When 1T-platinum disulfide (P-3m1) (+1% biaxial strain in the (10-10) plane) is calculated with rVV10, the computed band-gap energy is 0.32 eV. In the lab, unstrained PtS2 (P-3m1) shows a band gap of 0.95 eV.
When YSi2 (Fm-3m) is calculated with r2SCAN, the computed band-gap energy is 0.00 eV. In experiments on YSi2 (phase not stated), the band gap is 0 eV (metallic, no gap).
When Lu3TiO (Pm-3m) is calculated with HSE06, the computed band-gap energy is 0.00 eV.
When LiAg3Cd2Ge2S4Se4 (C2) is calculated with SCAN0, the computed band-gap energy is 2.20 eV.
When LiZr2Mo (P4/mmm) is calculated with PBEsol+DMFT, the computed band-gap energy is 0.00 eV.
When germanium disulfide (P4_2/nmc) (at 3 GPa) is calculated with mTASK, the computed band-gap energy is 2.70 eV. Experimentally, GeS2 (phase not stated) at ambient pressure has a band gap of 3.4 eV.
We ran HSE06 on indium arsenide (P6_3mc) (on the lattice of InSb) and found that its computed band-gap energy is 0.00 eV. In experiments on unstrained InAs (cubic, F-43m), the band gap is 0.36 eV (300 K).
We ran GW (G₀W₀@HSE06) on AuAlSnSe4 (C2) (I-4 order) and found that its computed band-gap energy is 1.52 eV.